formula, space group, case, theory, change in volume [%]
PbSb2O6 (lead metaantimonate), P-31m, at 5 GPa, r2SCAN, -4.651
Be8CoIrAl2, P-4m2, at 3 GPa, HSE06, -1.585
Mg3Ag2P2S, P4/mmm, at 8 GPa, r2SCAN, -7.907
LaZn3Al, I4mm, at 8 GPa, r2SCAN, -8.323
Ta8SeS3, I4mm, at 12 GPa, r2SCAN+D3(BJ), -8.308
FeNiF6, R-3, at 4 GPa, r2SCAN, -8.256
Ti2WPt3, P3m1, at 3 GPa, PBEsol, -1.270
MnAgCu2, R-3m, at 10 GPa, r2SCAN, -6.668
C13H10N4S5, C2, at 0.5 GPa, r2SCAN+D3(BJ), -3.764
SrTiH4, R-3m, at 2 GPa, r2SCAN, -2.674
Pd3Pt2Ni3, R3m, at 16 GPa, PBEsol, -5.872
Ge5Si2, R3m, at 1.5 GPa, r2SCAN, -1.794
Ba2OsP2, I4/mmm, at 2 GPa, r2SCAN, -4.782
ZrMoCN, R3m, at 6 GPa, r2SCAN, -2.015
Au3Cu4Si, P4/mmm, at 3 GPa, r2SCAN, -1.872
MnCo2Ga3, P4/mmm, at 12 GPa, PBEsol, -5.753